Computed values

diamond cubic Si [Fd-3m], Se on Si's site next to interstitial Ni, charge +1, spin 1/2, about Cs symmetry, nucleus: Si with 3 Si at 2.33 to 2.35 Å and 1 Se at 2.46 Å, 4.14 Å from the atom with the most spin by DD-PBE0 on HSE06 geometries (remark: probably depends on the cell's size) → Voronoi spin population of the atom 0.093 electrons
beta-silicon carbide, B–vacancy defect pair (B_Si–V_Si), 3C polytype, charge -1, spin 1, about Cs symmetry, nucleus: Si with 4 C at 1.84 to 1.90 Å, 3.73 Å from the atom with the most spin, mean of 2 alike by HSE06 (remark: the ground state is unsure; may be spin-contaminated) → Voronoi spin population of the atom 0.010 electrons, integrated s spin density inside the atomic PAW sphere -0.003 electrons, Np↑ − Np↓ in the atom's PAW sphere -0.008 electrons, integrated d spin density inside the atomic PAW sphere 0.011 electrons
HfZrO4 (HZO) [Pc, #7], F–La defect pair (F_O–La_Hf), polar orthorhombic phase, Hf and Zr in alternate (001) planes, charge -1, spin 1/2, on the O site with 1 Hf and 2 Zr at a mean 2.11 Å, about C1 symmetry, nucleus: Zr with 6 O at 2.10 to 2.40 Å and 1 F at 2.16 Å, with the most spin by r²SCAN on HSE06 geometries → Voronoi spin population of the atom 0.391 electrons
o-hafnia [Pca21, #29], F–H defect pair (F_O–H_i), charge -1, spin 1/2, on the O site with 3 Hf at a mean 2.10 Å, about C1 symmetry, nucleus: F with 1 H at 2.09 Å and 4 Hf at 2.09 to 2.67 Å, part of the defect, 2.54 Å from the atom with the most spin by r²SCAN on HSE06 geometries (remark: this charge is never the stable one; the electron may be partly the host's own) → Voronoi spin population of the atom 0.037 electrons
3C-gallium(III) phosphide, Mg–vacancy defect pair (Mg_Ga–V_P), charge +1, spin 1/2, about C3v symmetry, nucleus: P with 4 Ga at 2.36 Å, 5.77 Å from the atom with the most spin, mean of 6 alike by PBEsol on HSE06 geometries (remark: this charge is never the stable one) → Voronoi spin population of the atom 0.005 electrons